crystal & space group & system & theory & remark & result \\
\hline
NbN & Fm$\bar{3}$m & (111)[$\bar{1}$$\bar{1}$2] shear loading, all other σ$_{ij}$ = 0 & PBEsol & the same calculation in r2SCAN missed its lab check; in r2SCAN the structure is unstable, or nearly so, even before it's strained; earlier instabilities weren't tested & ideal shear strength (first maximum of the true stress) 27.1 GPa \\
AuSn & P6$_{3}$/mmc & NiAs-type phase, under pure shear stress on (10$\bar{1}$0) along [$\bar{1}$2$\bar{1}$0] & r²SCAN & this method missed its lab check; in r2SCAN an instability sets in before the peak & ideal shear strength (first maximum of the true stress) 3.24 GPa; normalized ideal shear strength τ$_{max}$/G 0.200 \\
CdSe & F-43m & in shear on (111) along [1-10], other stresses relaxed & RPBE & the same calculation in r2SCAN missed its lab check & ideal shear strength (first maximum of the true stress) 2.51 GPa \\
GaP & F$\bar{4}$3m & (111)[11$\bar{2}$] shear loading, all other σ$_{ij}$ = 0 & r²SCAN & this method missed its lab check; another distortion may set in much earlier & ideal shear strength (first maximum of the true stress) 8.34 GPa; normalized ideal shear strength τ$_{max}$/G 0.175 \\
Zr & P6$_{3}$/mmc & (10$\bar{1}$0)[$\bar{1}$2$\bar{1}$0] shear loading, all other σ$_{ij}$ = 0 & RPBE & the same calculation in r2SCAN missed its lab check & ideal shear strength (first maximum of the true stress) 2.38 GPa \\
SiC & F$\bar{4}$3m & (110)[001] shear loading, all other σ$_{ij}$ = 0 & PBEsol & the same calculation in r2SCAN missed its lab check & ideal shear strength (first maximum of the true stress) 56.6 GPa \\
Co & P6$_{3}$/mmc & (11$\bar{2}$2)[$\bar{1}$$\bar{1}$23] shear loading, all other σ$_{ij}$ = 0 & RPBE & the same calculation in PBEsol missed its lab check; the functionals may not fail in the same way & ideal shear strength (first maximum of the true stress) 9.62 GPa \\
AlN & F-43m & in shear on (111) along [1-10], other stresses relaxed & PBEsol & the same calculation in r2SCAN missed its lab check & ideal shear strength (first maximum of the true stress) 12.1 GPa \\
Cu$_{3}$Sn & Pmmn & D0a, axes ordered b < c < a, shear system (001)[010] with the remaining five stress components relaxed & RPBE & the same calculation in r2SCAN missed its lab check & ideal shear strength (first maximum of the true stress) 4.22 GPa \\
Os & P6$_{3}$/mmc & (0001)[2$\bar{1}$$\bar{1}$0] shear loading, all other σ$_{ij}$ = 0 & PBEsol & the same calculation in r2SCAN missed its lab check; in r2SCAN an instability sets in before the peak & ideal shear strength (first maximum of the true stress) 27.6 GPa \\
WSe$_{2}$ & P6$_{3}$/mmc & 2H, (0001)[2$\bar{1}$$\bar{1}$0] shear, all other stress components relaxed & optB88-vdW & the same calculation in r2SCAN+rVV10 missed its lab check & ideal shear strength (first maximum of the true stress) 0.52 GPa \\
NiGe & Pnma & MnP-type, b < a < c, (101)[010] shear, all other stress components relaxed & RPBE & the same calculation in r2SCAN missed its lab check; the functionals may not fail in the same way & ideal shear strength (first maximum of the true stress) 6.46 GPa \\